When the band of the symmetric Si-H stretch of SiH2 bonded to C and Si (one mode per cell) at the reacting site before the step SiH2CH3* → SiH* + CH4(g) (at two bonded surface atoms (Si-SiH2CH3 and Si-H)) on otherwise hydrogen-terminated Si(110) surface (cell area 1.3 nm²) is calculated with rev-vdW-DF2, the mean length of the bonds involved in the stretch is 1.497 Å.

We ran rev-vdW-DF2 on the band of the C-H stretch of CH bonded to two C and Hf (5 modes per cell) at the reacting site after the step N-H* + HfCp(NMe2)3 → N-Hf(C5H5)(NMe2)2* + HNMe2 on (0001) surface of β-Si$_{3}$N$_{4}$ bearing 6.0 NH$_{2}$ and 6.0 NH per square nanometer (cell area 1.5 nm²) (remark: the product may have lower forms) and found that its mean length of the bonds involved in the stretch is 1.089 Å.

We ran DFT-PBEsol on the band of the antisymmetric C-H stretch of CH3 bonded to O (2 modes per cell) at the reacting site before the step OMe* + H* → MeOH (earlier: MeOH dissociates at a bond to H) on clean Ru(0001) (cell area 1.0 nm²) and found that its mean length of the bonds involved in the stretch is 1.103 Å.

When the band of the S-H stretch of SH bonded to Ge (one mode per cell) at the reacting site after the step H2S(g) → SH* + H* (at two bonded surface atoms (bare Ge and bare Ge)) on otherwise hydrogen-terminated Ge(110) surface (cell area 1.4 nm²) is calculated with r2SCAN+rVV10 (remark: the product may have lower forms), the mean length of the bonds involved in the stretch is 1.344 Å and the Cartesian interatomic force constant along the bond is 25.1 eV/Å².

When the band of the Si-O stretch of OH bonded to Si (mixed with the bend of OH bonded to Si; motion of the slab's own bonds; one mode per cell) on amorphous SiO$_{2}$ with surface trimethylsilyloxy (2.1 nm⁻²) and OH (2.1 nm⁻²) species (cell area 1.5 nm²) is calculated with r2SCAN+rVV10 (remark: one small patch, and a learned potential made the glass), the mean length of the bonds involved in the stretch is 1.623 Å, the Cartesian interatomic force constant along the bond is 27.2 eV/Å² and the portion of the band attributable to the stated motion is 61 %.

We ran r2SCAN+rVV10 on the band of the N-H stretch of NH bonded to C and Hf (one mode per cell) at the reacting site after the step OH* + aniline → NHPh* + H2O on hydroxylated monoclinic HfO$_{2}$($\bar{1}$11) with terminal and bridging OH densities of 2.3 and 2.3 nm⁻² respectively (cell area 1.3 nm²) (remark: the product may have lower forms) and found that its mean length of the bonds involved in the stretch is 1.015 Å and its Cartesian interatomic force constant along the bond is 40.6 eV/Å².

When the band of the antisymmetric Zn-F stretch of F bonded to two Zn (mixed with the antisymmetric Zn-O stretch of O bonded to four Zn; the lower in wavenumber of 2 such; 4 modes per cell) on fluorinated wurtzite ZnO(10-10), with 11.9 F per nm² (1.3 nm² cell) is calculated with r2SCAN+rVV10, the mean length of the bonds involved in the stretch is 1.940 Å and the Cartesian interatomic force constant along the bond is 7.3 eV/Å².

We ran DFT-PBEsol on the band of the C-H stretch of CH3 bonded to O (one mode per cell) at the reacting site after the step O-H* + Hf(OMe)4 → O-Hf(OMe)3* + MeOH on hydroxylated α-Al2O3(0001), with 15.3 bridging OH per nm² (1.4 nm² cell) (remark: the product may have lower forms) and found that its mean length of the bonds involved in the stretch is 1.111 Å.

When the band of the Si-H stretch of SiH bonded to three Ge (mixed with the Si-H stretch of SiH bonded to two Ge and Si; one mode per cell) at the reacting site before the step Si-H* + Hf(NMe2)4 → Si-Hf(NMe2)3* + HNMe2 on hydrogen-terminated Si$_{0.5}$Ge$_{0.5}$(100) (2×1 reconstruction, one hydrogen atom at each end of every dimer) (cell area 1.2 nm²) is calculated with rev-vdW-DF2 (remark: one random arrangement of the alloy), the mean length of the bonds involved in the stretch is 1.505 Å.

We ran r2SCAN+rVV10 on the band of the Si-H stretch of SiH bonded to three C (12 modes per cell) on 4H-SiC(0001) surface with each topmost Si atom terminated by one H (cell area 1.0 nm²) and found that its mean length of the bonds involved in the stretch is 1.490 Å and its Cartesian interatomic force constant along the bond is 15.8 eV/Å².

When the band of the Al-N stretch of NH2 bonded to Al (mixed with the motion of the slab's own bonds; one mode per cell) at the reacting site after the step N-H* + MoO2Cl2 → N-MoO2Cl* + HCl on (10$\bar{1}$0) surface of AlN with one NH$_{2}$ group bonded to each outermost aluminum and one hydrogen atom to each outermost nitrogen (cell area 0.9 nm²) is calculated with DFT-PBEsol (remark: the product may have lower forms), the mean length of the bonds involved in the stretch is 1.836 Å.